1. rhombohedral Y4Ga2Al [R-3m, No. 166]: SevenNet-0 (machine-learned potential) lowest optical phonon at the zone centre (negative if imaginary) 63.44 cm⁻¹
2. rhombohedral In4GaP3Sb2 [R3m, No. 160], at 2 GPa: DFT-PBEsol lowest optical phonon at the zone centre (negative if imaginary) 24.69 cm⁻¹
3. Ca2GeTe2F2 [P-4m2]: PBEsol+SOC lowest optical phonon at the zone centre (negative if imaginary) 33.02 cm⁻¹
4. IrZn2Ge [P63/mmc]: hybrid DFT (HSE06) lowest optical phonon at the zone centre (negative if imaginary) 64.85 cm⁻¹
5. rhombohedral CuGePS [R3m, No. 160], +1.12% shear strain between [1-100] and [11-20]: DFT-PBEsol lowest optical phonon at the zone centre (negative if imaginary) 71.73 cm⁻¹
6. MgScPdNi [F-43m]: SOGGA lowest optical phonon at the zone centre (negative if imaginary) 119.1 cm⁻¹
7. SrMgAgBi [F-43m]: PET-OMAD-S (machine-learned potential) lowest optical phonon at the zone centre (negative if imaginary) 61.79 cm⁻¹
8. SrLa2SnO6 [R-3]: DFT (r2SCAN) lowest optical phonon at the zone centre (negative if imaginary) 109.3 cm⁻¹, mean electronic relative permittivity 4.020, long-wavelength refractive index (mean over directions) 2.005, birefringence (extraordinary less ordinary index) -0.076
9. tetragonal CdHgZn2S4 [P-42m, No. 111]: DFT-PBEsol lowest optical phonon at the zone centre (negative if imaginary) 41.28 cm⁻¹
10. tetragonal LiZn2ScSe4 [I-42m, No. 121], on the lattice of LiZn2GaSe4: MACE-MPA-0 (machine-learned potential) lowest optical phonon at the zone centre (negative if imaginary) 57.04 cm⁻¹
11. trigonal SnGeSiO6 [P312, No. 149]: DFT (r2SCAN) lowest optical phonon at the zone centre (negative if imaginary) 217.2 cm⁻¹
12. hexagonal CaAlAsO [P6_3mc, No. 186]: DFT (r2SCAN) lowest optical phonon at the zone centre (negative if imaginary) 77.79 cm⁻¹, mean lattice thermal conductivity at 300 K 9.629 W/(m K), lattice thermal conductivity across the c axis at 300 K 11.02 W/(m K), lattice thermal conductivity along the c axis at 300 K 6.855 W/(m K), mean lattice thermal conductivity at 300 K with a single isotope of each element 9.699 W/(m K)